First-principles data

A (100)-oriented film of RbCaSb (thickness ≈ 11 Å, Mg substituted for the outermost Ca) was studied in vdW-DF3-opt2, where its VBM depth below vacuum equals 3.90 eV.
Within HSE06+D3, a nanosheet of monoclinic ZrSnSe4 (space group P2/c, No. 13) (layer count 1) is found to have a VBM depth below vacuum of 6.58 eV.
Within hybrid DFT (HSE06), the (10-10) face of trigonal SrSiV2O8 (space group P-3, No. 147) (thickness t = 9.2 Å) is found to have a VBM depth below vacuum of 9.39 eV.
Within DFT-PBEsol, the (100) face of CdGeO3 perovskite (space group Pnma, No. 62) (thickness t = 10.6 Å) is found to have a VBM depth below vacuum of 6.15 eV.